First-principles data

1. O6 Sc1 Ti8 (#13): r2SCAN meta-GGA volume per atom 12.3 A^3/atom
2. Ba2 O5 Sc2(102) slab (#123): r2SCAN meta-GGA surface formation energy 0.64 J m⁻²